First-principles data

According to r2SCAN+U, CoSO4 (space group Cmcm) (300 K) has a frequency below which heat is carried in 100 nm grains (50%) of 103 cm-1 and a frequency below which heat is carried in 100 nm grains (90%) of 219 cm-1.
According to r2SCAN meta-GGA, Sr6YGa(BO3)6 (space group R-3) (600 K) has a frequency below which heat is carried in 100 nm grains (50%) of 57 cm-1 and a frequency below which heat is carried in 100 nm grains (90%) of 172 cm-1.
At the r2SCAN meta-GGA level, DyTiO3Cl (space group C2/m) (300 K) shows a frequency below which heat is carried in 100 nm grains (50%) of 75 cm-1 and a frequency below which heat is carried in 100 nm grains (90%) of 343 cm-1.
According to r2SCAN+U, MgNiP2O7 (space group P-1) (600 K) has a frequency below which heat is carried in 100 nm grains (50%) of 88 cm-1 and a frequency below which heat is carried in 100 nm grains (90%) of 320 cm-1.
At the r2SCAN meta-GGA level, TiGe2O6 (space group C2/c) (300 K) shows a frequency below which heat is carried in 100 nm grains (50%) of 95 cm-1 and a frequency below which heat is carried in 100 nm grains (90%) of 303 cm-1.
At the r2SCAN meta-GGA level, Cu2MnGaSe4 (space group I-4) (300 K) shows a frequency below which heat is carried in 100 nm grains (50%) of 49 cm-1 and a frequency below which heat is carried in 100 nm grains (90%) of 105 cm-1.
At the r2SCAN meta-GGA level, Ca6SnO8 (space group Fm-3m) (600 K) shows a frequency below which heat is carried in 100 nm grains (50%) of 95 cm-1 and a frequency below which heat is carried in 100 nm grains (90%) of 268 cm-1.
According to r2SCAN meta-GGA, La2Cu2O5 (space group P4_2/m) (300 K) has a frequency below which heat is carried in 100 nm grains (50%) of 71 cm-1 and a frequency below which heat is carried in 100 nm grains (90%) of 304 cm-1.
At the r2SCAN meta-GGA level, Mg3MnN4 (space group Pmn2_1) (600 K) shows a frequency below which heat is carried in 100 nm grains (50%) of 124 cm-1 and a frequency below which heat is carried in 100 nm grains (90%) of 273 cm-1.
At the r2SCAN meta-GGA level, CaTiTeO6 (space group P312) (600 K) shows a frequency below which heat is carried in 100 nm grains (50%) of 87 cm-1 and a frequency below which heat is carried in 100 nm grains (90%) of 246 cm-1.
At the r2SCAN+U level, NiGaF6 (space group R-3) (at 300 K) shows a frequency below which heat is carried in 100 nm grains (50%) of 97 cm-1 and a frequency below which heat is carried in 100 nm grains (90%) of 285 cm-1.
According to r2SCAN meta-GGA, NaCaIrH6 (space group F-43m) (300 K) has a frequency below which heat is carried in 100 nm grains (50%) of 74 cm-1 and a frequency below which heat is carried in 100 nm grains (90%) of 163 cm-1.
According to r2SCAN meta-GGA, Zr3O3N2 (space group Cmcm) (600 K) has a frequency below which heat is carried in 100 nm grains (50%) of 96 cm-1 and a frequency below which heat is carried in 100 nm grains (90%) of 307 cm-1.
According to r2SCAN+U, Sr6ScCr(BO3)6 (space group R-3) (at 300 K) has a frequency below which heat is carried in 100 nm grains (50%) of 63 cm-1 and a frequency below which heat is carried in 100 nm grains (90%) of 216 cm-1.
According to r2SCAN meta-GGA, CaBiGaB2O7 (space group Cmm2) (600 K) has a frequency below which heat is carried in 100 nm grains (50%) of 69 cm-1 and a frequency below which heat is carried in 100 nm grains (90%) of 435 cm-1.
At the r2SCAN meta-GGA level, CaN (space group C2/m) (300 K) shows a frequency below which heat is carried in 100 nm grains (50%) of 112 cm-1 and a frequency below which heat is carried in 100 nm grains (90%) of 255 cm-1.
According to r2SCAN+rVV10, BaSr2As4 (space group Fdd2) (at 300 K) has a frequency below which heat is carried in 100 nm grains (50%) of 38 cm-1 and a frequency below which heat is carried in 100 nm grains (90%) of 91 cm-1.
At the r2SCAN meta-GGA level, Mg2TiSiN4 (space group Pmn2_1) (600 K) shows a frequency below which heat is carried in 100 nm grains (50%) of 149 cm-1 and a frequency below which heat is carried in 100 nm grains (90%) of 332 cm-1.
At the r2SCAN+rVV10 level, KLaSiSe4 (space group P2_1) (300 K) shows a frequency below which heat is carried in 100 nm grains (50%) of 29 cm-1 and a frequency below which heat is carried in 100 nm grains (90%) of 139 cm-1.
According to r2SCAN meta-GGA, beta-NaFeO2-type LiGaSe2 (600 K) has a frequency below which heat is carried in 100 nm grains (50%) of 44 cm-1 and a frequency below which heat is carried in 100 nm grains (90%) of 96 cm-1.
At the r2SCAN meta-GGA level, ZnInPS (space group R3m) (600 K) shows a frequency below which heat is carried in 100 nm grains (50%) of 56 cm-1 and a frequency below which heat is carried in 100 nm grains (90%) of 101 cm-1.
According to r2SCAN meta-GGA, K2Te2O5 (space group P2_1/c) (300 K) has a frequency below which heat is carried in 100 nm grains (50%) of 38 cm-1 and a frequency below which heat is carried in 100 nm grains (90%) of 157 cm-1.
According to r2SCAN meta-GGA, Ba7Ge(BO3)6 (space group R-3) (300 K) has a frequency below which heat is carried in 100 nm grains (50%) of 42 cm-1 and a frequency below which heat is carried in 100 nm grains (90%) of 157 cm-1.
According to r2SCAN+rVV10, BaTe3 (space group P-42_1m) (300 K) has a frequency below which heat is carried in 100 nm grains (50%) of 38 cm-1 and a frequency below which heat is carried in 100 nm grains (90%) of 81 cm-1.